First-principles data

a-InGaZnO4 obtained at a quenching rate of 3 K ps⁻¹, O atom (bonded to 2 In and 2 Zn; 3.67 Å from the defect) at an O vacancy holding one H (charge -1; as H on metal; the missing O was bonded to 3 In; nearest metals In at 1.6 Å, In at 2.1 Å, In at 2.2 Å, Ga at 2.9 Å and Ga at 3.5 Å) / LAK on r²SCAN geometries (remark: such values missed their lab check; a learned potential made the glass; metals trap two of the electrons, and in HSE06 such forms are almost never as stable as charge +1; the sign means little, as η is near 1) / ¹⁷O quadrupolar coupling constant C_Q -1.67 MHz
non-crystalline In-Zn oxide of metal composition In:Zn = 2:1, O atom (bonded to 4 In; 2.99 Å from the defect) at an O vacancy holding two H (charge 0; as two H on metals; the missing O was bonded to 2 In and 2 Zn; nearest metals In at 2.1 Å, Zn at 2.2 Å, Zn at 2.3 Å, In at 2.3 Å and Zn at 3.3 Å) / DFT (r2SCAN) (remark: such values missed their lab check; a learned potential made the glass) / ¹⁷O quadrupolar coupling constant C_Q 2.35 MHz / quadrupolar asymmetry parameter η_Q 0.17
amorphous 1:1:4 indium-gallium-zinc oxide, O atom (bonded to 1 In and 3 Zn at 1.94 to 2.13 Å), defect-free, quenched sample 2 / DFT (r2SCAN) (remark: such values missed their lab check; a learned potential made the glass) / ¹⁷O quadrupolar coupling constant C_Q -2.56 MHz / quadrupolar asymmetry parameter η_Q 0.77
amorphous 1:1:2 indium-gallium-zinc oxide, O atom (bonded to 1 In and 2 Zn at 1.94 to 2.17 Å), defect-free, quenched sample 1 / DFT (r2SCAN) (remark: such values missed their lab check; a learned potential made the glass) / ¹⁷O quadrupolar coupling constant C_Q 4.36 MHz / quadrupolar asymmetry parameter η_Q 0.17
amorphous form of In2O3, O atom (bonded to 3 In; 3.21 Å from the defect) at an O vacancy holding one H (charge -1; as H on metal; the missing O was bonded to 3 In; nearest metals In at 1.4 Å, In at 1.9 Å, In at 2.3 Å, In at 3.1 Å and In at 3.8 Å) / HSE06 on r²SCAN geometries (remark: such values missed their lab check; a learned potential made the glass; metals trap two of the electrons, and in HSE06 such forms are almost never as stable as charge +1) / ¹⁷O quadrupolar coupling constant C_Q 4.92 MHz
amorphous 10:1:1 indium-gallium-zinc oxide, O atom (bonded to 4 In; 2.80 Å from the defect) at an O vacancy (charge 0; the missing O was bonded to 3 In; nearest metals In at 1.5 Å, In at 1.9 Å, In at 2.6 Å, In at 3.0 Å and In at 3.5 Å) / DFT (r2SCAN) (remark: such values missed their lab check; a learned potential made the glass) / ¹⁷O quadrupolar coupling constant C_Q 1.38 MHz / quadrupolar asymmetry parameter η_Q 0.89
amorphous 1:3:6 indium-gallium-zinc oxide, O atom (bonded to 1 In, 1 Ga and 1 Zn; 2.64 Å from the defect) at an O vacancy holding two H (charge 0; as two H on metals; the missing O was bonded to 1 In, 1 Ga and 1 Zn; nearest metals Ga at 2.2 Å, Zn at 2.2 Å, In at 2.3 Å, Zn at 3.3 Å and Zn at 3.5 Å) / LAK on r²SCAN geometries (remark: such values missed their lab check; a learned potential made the glass) / ¹⁷O quadrupolar coupling constant C_Q 4.33 MHz
amorphous Ga-Zn oxide (Ga:Zn = 1:5), O atom (bonded to 1 Ga and 3 Zn; 3.20 Å from the defect) at an O vacancy holding one H (charge -1; as H on metal; the missing O was bonded to 1 Ga and 2 Zn; nearest metals Zn at 1.8 Å, Zn at 2.1 Å, Zn at 2.7 Å, Zn at 2.7 Å and Ga at 2.9 Å) / DFT (r2SCAN) (remark: such values missed their lab check; a learned potential made the glass; metals trap two of the electrons, and in HSE06 such forms are almost never as stable as charge +1) / ¹⁷O quadrupolar coupling constant C_Q -3.33 MHz / quadrupolar asymmetry parameter η_Q 0.47
non-crystalline Ga-Zn oxide of metal composition Ga:Zn = 1:1, O atom (bonded to 1 Ga and 3 Zn; 3.13 Å from the defect) at interstitial H (charge +1; as a hydroxyl; nearest metals Ga at 2.4 Å, Ga at 2.5 Å, Ga at 2.5 Å, Zn at 2.6 Å and Zn at 2.7 Å) / DFT (r2SCAN) (remark: such values missed their lab check; a learned potential made the glass) / ¹⁷O quadrupolar coupling constant C_Q -2.54 MHz / quadrupolar asymmetry parameter η_Q 0.83
amorphous 4:2:3 indium-gallium-zinc oxide, O atom (bonded to 2 In and 2 Zn; 3.59 Å from the defect) at an O vacancy (charge +2; the missing O was bonded to 1 Ga and 2 Zn; nearest metals Zn at 2.0 Å, Ga at 2.1 Å, Zn at 2.3 Å, In at 3.5 Å and Ga at 3.6 Å) / LAK on r²SCAN geometries (remark: such values missed their lab check; a learned potential made the glass) / ¹⁷O quadrupolar coupling constant C_Q 2.91 MHz
amorphous In-Zn oxide (In:Zn = 1:1), O atom (bonded to 3 In; to 3 In and 1 Zn without the defect; 2.12 Å from the defect) at an O vacancy (charge +2; the missing O was bonded to 4 In; nearest metals In at 1.8 Å, In at 2.3 Å, In at 2.7 Å, In at 2.7 Å and In at 3.4 Å) / LAK on r²SCAN geometries (remark: such values missed their lab check; a learned potential made the glass; the structure isn't a minimum in HSE06; includes a lasting rearrangement of the glass) / ¹⁷O quadrupolar coupling constant C_Q -1.66 MHz
amorphous 3:2:1 indium-gallium-zinc oxide, O atom (bonded to 2 In and 2 Ga; 3.50 Å from the defect) at an O vacancy holding two H (charge +2; as one H on metal and a hydroxyl; the missing O was bonded to 2 In, 1 Ga and 1 Zn; nearest metals Ga at 1.9 Å, Zn at 2.4 Å, In at 2.7 Å, In at 3.0 Å and In at 3.7 Å) / LAK on r²SCAN geometries (remark: such values missed their lab check; a learned potential made the glass; the sign means little, as η is near 1) / ¹⁷O quadrupolar coupling constant C_Q -3.01 MHz
amorphous 1:4:1 indium-gallium-zinc oxide, O atom (bonded to 2 In and 1 Ga at 1.83 to 2.09 Å), defect-free, quenched sample 2 / HSE06 on r²SCAN geometries (remark: such values missed their lab check; a learned potential made the glass) / ¹⁷O quadrupolar coupling constant C_Q 5.56 MHz
non-crystalline Ga-Zn oxide of metal composition Ga:Zn = 5:1, O atom (bonded to 3 Ga; 2.51 Å from the defect) at interstitial H (charge -1; as H on metal; nearest metals Ga at 1.7 Å, Ga at 2.0 Å, Ga at 2.2 Å, Ga at 2.7 Å and Ga at 2.9 Å) / DFT (r2SCAN) (remark: such values missed their lab check; a learned potential made the glass; usually not the lowest form at this charge) / ¹⁷O quadrupolar coupling constant C_Q 4.80 MHz / quadrupolar asymmetry parameter η_Q 0.81
amorphous 5:1:3 indium-gallium-zinc oxide, O atom (bonded to 4 In; 3.41 Å from the defect) at an O vacancy holding one H (charge +1; as H on metal; the missing O was bonded to 2 In, 1 Ga and 1 Zn; nearest metals In at 2.0 Å, In at 2.2 Å, Zn at 2.5 Å, Ga at 2.8 Å and Zn at 3.6 Å) / DFT (r2SCAN) (remark: such values missed their lab check; a learned potential made the glass; the structure isn't a minimum in HSE06) / ¹⁷O quadrupolar coupling constant C_Q -0.97 MHz / quadrupolar asymmetry parameter η_Q 0.45
amorphous In-Ga-Zn oxide (In:Ga:Zn = 3:1:1), O atom (bonded to 2 In, 1 Ga and 1 Zn at 1.94 to 2.23 Å), defect-free, quenched sample 3 / r²SCAN with semicore states (remark: such values missed their lab check; a learned potential made the glass) / ¹⁷O quadrupolar coupling constant C_Q 1.63 MHz
amorphous In-Ga oxide (In:Ga = 1:1), O atom (bonded to 3 In at 2.01 to 2.21 Å), defect-free, quenched sample 4 / r²SCAN with semicore states (remark: such values missed their lab check; a learned potential made the glass) / ¹⁷O quadrupolar coupling constant C_Q 5.82 MHz
non-crystalline In-Ga oxide of metal composition In:Ga = 3:1, O atom (bonded to 2 In and 1 Ga; to 3 In and 1 Ga without the defect; 2.74 Å from the defect) at interstitial H (charge -1; as a hydroxyl; nearest metals Ga at 2.4 Å, Ga at 2.5 Å, In at 2.7 Å, Ga at 2.8 Å and In at 3.0 Å) / LAK on r²SCAN geometries (remark: such values missed their lab check; a learned potential made the glass; it may ionize in a larger cell; metals trap two of the electrons, and in HSE06 such forms are almost never as stable as charge +1; includes a lasting rearrangement of the glass) / ¹⁷O quadrupolar coupling constant C_Q -3.56 MHz
amorphous 2:1:2 indium-gallium-zinc oxide, O atom (bonded to 1 Ga and 2 Zn; to 1 In and 2 Zn without the defect; 2.68 Å from the defect) at interstitial H (charge -1; as a hydroxyl; nearest metals Ga at 2.5 Å, Ga at 2.6 Å, Zn at 2.7 Å, Zn at 2.7 Å and Zn at 3.0 Å) / LAK on r²SCAN geometries (remark: such values missed their lab check; a learned potential made the glass; it may ionize in a larger cell; metals trap two of the electrons, and in HSE06 such forms are almost never as stable as charge +1; includes a lasting rearrangement of the glass) / ¹⁷O quadrupolar coupling constant C_Q 4.26 MHz
amorphous 4:1:1 indium-gallium-zinc oxide, O atom (bonded to 3 In and 1 Zn; 3.38 Å from the defect) at an O vacancy holding two H (charge 0; as two H on metals; the missing O was bonded to 4 In; nearest metals In at 2.2 Å, In at 2.2 Å, In at 2.2 Å, In at 2.3 Å and In at 3.7 Å) / LAK on r²SCAN geometries (remark: such values missed their lab check; a learned potential made the glass; includes a lasting rearrangement of the glass) / ¹⁷O quadrupolar coupling constant C_Q 2.43 MHz
non-crystalline Ga-Zn oxide of metal composition Ga:Zn = 2:1, O atom (bonded to 3 Ga; 3.10 Å from the defect) at an O vacancy holding one H (charge -1; as H on metal; the missing O was bonded to 3 Ga; nearest metals Ga at 1.4 Å, Ga at 1.6 Å, Ga at 2.2 Å, Ga at 3.4 Å and Zn at 3.4 Å) / LAK on r²SCAN geometries (remark: such values missed their lab check; a learned potential made the glass; metals trap two of the electrons, and in HSE06 such forms are almost never as stable as charge +1) / ¹⁷O quadrupolar coupling constant C_Q 5.68 MHz
amorphous 2:1:1 indium-gallium-zinc oxide, O atom (bonded to 1 In and 2 Ga; to 1 In, 2 Ga and 1 Zn without the defect; 2.22 Å from the defect) at an O vacancy holding two H (charge 0; as two H on metals; the missing O was bonded to 1 In, 1 Ga and 1 Zn; nearest metals Zn at 1.5 Å, Ga at 2.0 Å, In at 2.2 Å, Ga at 2.8 Å and Zn at 3.7 Å) / LAK on r²SCAN geometries (remark: such values missed their lab check; a learned potential made the glass) / ¹⁷O quadrupolar coupling constant C_Q 4.59 MHz
amorphous 1:3:2 indium-gallium-zinc oxide, O atom (bonded to 1 In, 1 Ga and 1 Zn; 3.67 Å from the defect) at an O vacancy (charge 0; the missing O was bonded to 1 In, 1 Ga and 1 Zn; nearest metals Ga at 1.4 Å, Zn at 1.6 Å, In at 2.4 Å, Ga at 3.1 Å and In at 3.4 Å) / LAK on r²SCAN geometries (remark: such values missed their lab check; a learned potential made the glass) / ¹⁷O quadrupolar coupling constant C_Q 4.68 MHz